monoclinic SiP<sub>2</sub>O<sub>7</sub> (space group No. 14) was studied in r2SCAN, of the electrons alone, at long wavelengths, where its index of refraction (n) equals 1.705 and its birefringence magnitude equals 0.018.

tetragonal MgK<sub>2</sub>H<sub>2</sub>F<sub>2</sub> (space group No. 139) was studied in r2SCAN+rVV10, where its theoretical density equals 2.21 g cm⁻³, its energy relative to competing phases equals 9 meV atom⁻¹ and its cohesive energy per atom equals 3.34 eV atom⁻¹.

cubic InTcHo<sub>2</sub> (space group No. 225) was studied in a learned potential, at 300 K with vibrations, on a structure that the potential relaxed and DFT didn't, where its finite-temperature volume V at 300 K (MLIP, vibrations included) equals 22.34 Å3/atom.

Within PBEsol, trigonal Al<sub>3</sub>CuNi (space group No. 156) is found to have an electrical resistivity at 300 K of 4.8 μΩ·cm.